Formula; Space group; System; Functional; Remark; Result
freestanding ZrO2 membrane with (111) faces and 6 cation layers, derived from the polar oIII polymorph (Pca2_1); -; Ps ∥ c, OH⁻-covered positive face and H⁺-covered negative face (1 each), 2 Al on Zr and 1 V_O per 46 Å² cell, dopants in the middle layers; PBEsol on r2SCAN+rVV10 geometries; "not checked against measurements; sensitive to the arrangement of H; its sign can depend on which middle layer the dopants took"; dopant-induced shift in the vacuum-level step ΔE_vac (P+ surface minus P− surface) 0.27 eV
clean GaSb(110) slab; -; "etch step (*Br)(*Sb)GaBr2 → the surface without it + GaBr3(g) (GaBr3 leaving; once the site has reacted with 3 Br2), surface unit cell of 1.58 nm²"; r2SCAN+rVV10; not checked against measurements; ΔE of reaction to fully separated products, at the best site located 1.06 eV
Si2N2O; Cmc21; B on Si's site, charge +1, C1 symmetry; RPBE at r2SCAN's lattice; -; B-O bond distance at the defect site 1.461 Å
Ti5Si3; P6_3/mcm; vacancy-mediated Hf diffusion, substitutional on the Ti site, paired with V_Ti; DFT (r2SCAN); "not checked against measurements; a structure wasn't relaxed in its final electronic state"; solute–vacancy binding energy (positive = attractive) 0.02 eV
As at the bcc-Mo Σ17 (530)[001] symmetric tilt grain boundary; -; 1 solute atom per 0.87 nm²; DFT (PBEsol); the same calculation in r2SCAN missed its lab check; segregation energy at the most stable site, relative to a substitutional site in bulk Mo (negative = favorable segregation) -0.86 eV
InGaZnO4 (R3m) with [Ti_In] = 4.9×10²⁰ cm⁻³ (4% of all In sites); -; Ga and Zn on separate crystal planes, periodically arranged neutral dopants, cell fixed to the undoped r2SCAN one, spin-orbit interaction omitted; DFT (r2SCAN); not checked against measurements; "rigid-band Fermi level above the CBM of the pristine host at the same electron density 0.788 eV; rigid-band density of states at the Fermi level of the undoped host at the same electron concentration 1.1e+21 per eV per cm³"
interstitial-type O defect near the interface of an orthorhombic Hf0.5Zr0.5O2(100) layer on non-crystalline Al2O3; -; 2.4 Å from interface 1 in a-Al2O3, bonded to 4 Al for q = 0 and to 3 Al for q = -2; TASK; "one site in one model; not converged with the cell's size; the same calculation in HSE06 missed its lab check"; disproportionation energy U_eff for 2 D^q → D^(q+1) + D^(q−1), q = -1 -0.41 eV
α-cristobalite SiO2(101) with 2.4 OSiMe3 and 2.4 OH per nm²; -; Si atom (bonded to 2 H, and to O of the surface) of intact adsorbed SiH2, coverage 0.61 per nm²; HSE06 ΔSCF on r2SCAN+rVV10 geometries; "its lab check passed, but had no case like this; one of several forms of this termination; at best metastable, as a reacted form is lower"; "Si 2p3/2 binding energy (referenced to the vacuum level of the adsorbate-free surface, calibrated to one measured line) 105.12 eV; XPS chemical shift of Si 2p3/2 from the substrate component -2.75 eV"
aqueous-phase [Sr(C5H7O2)(OH)(H2O)5]; -; "distorted dodecahedral, singlet, ligand bound by 2 carbonyl O; ligand, in any protonation state: acetylacetonate"; B3LYP-D4/C-PCM with no outer waters; -; "d(O–H) of the most positively charged hydrogen 0.969 Å; ZPE correction 625.4 kJ/mol; coordination number of strontium 8"
cubic BAs; F-43m; Ar_i defect; r2SCAN with HSE06 band edges; "the carriers may be the host's own; a lower state may be missing; not converged with the cell's size"; ZPL of the conduction-band-to-defect transition (initial charge state +1) 1.11 eV
clean Rh(111) single-crystal surface; -; ordered monolayer of the alcohol C8H18O (R-OH → RO* + ½ H2, R = octyl), areal density 4.6 nm⁻², 2-molecule supercell; rev-vdW-DF2; -; "no. of gauche bonds in tails 0 per cell; average number of bonds between adsorbate and surface, Nb 2 per molecule; mean molecule–substrate oxygen–rhodium bond distance 2.12 Å"
ZrAl3; I4/mmm; free-standing 1.27 nm thick (110) film, D0_23 structure, 9-layer slab, both surfaces Al-terminated; PBEsol + non-self-consistent spin-orbit coupling on rescaled r2SCAN geometries; -; g(EF), electronic density of states per atom at the Fermi level 0.294 states/(eV atom)
interstitial Cl in loosely packed, low-density amorphous InGaZnO4 (5.24 g/cm³); -; site where it sits as a chloride ion in charge state -1, Cl bonded to Zn at 2.39 Å and In at 2.79 Å, EF at the CBM, relative to ½Cl2; HSE06 (relaxed in HSE06); "a learned potential made the glass; not checked against measurements; one site in one model"; formation energy in charge state -1 -1.59 eV
adsorbed CH3Cl → adsorbed CH3 + adsorbed Cl on θ-CuAl2(101) with Al/Cu termination; -; -; harmonic transition-state theory on r2SCAN+rVV10//rev-vdW-DF2; the same calculation in rev-vdW-DF2 missed its lab check on barriers; "log10 kf(200 °C) in s⁻¹ 6.5; log10 kf(300 °C) in s⁻¹ 7.4; log10 kf(400 °C) in s⁻¹ 8.1; base-10 logarithm of the per-site reverse rate constant in s⁻¹ at 300 °C and unit coverages -11.6; reactive sticking coefficient at 300 °C (log10) -4.7"
CoSi2; Fm-3m; off-center O on Si's site; DFT (r2SCAN); not checked against measurements; formation energy relative to the most stable O site in the extreme Co-rich limit, where a native defect has zero formation energy 1.68 eV
monoclinic HfO2; -; Ir_Hf defect, charge -2, spin 1/2, about C1 symmetry, nucleus: O with 1 Ir at 1.93 Å and 2 Hf at 2.01 to 2.12 Å, 1.93 Å from the atom with the most spin; hybrid DFT (HSE06); this charge is never the stable one; local p-channel spin population (PAW-sphere projection) 0.061 electrons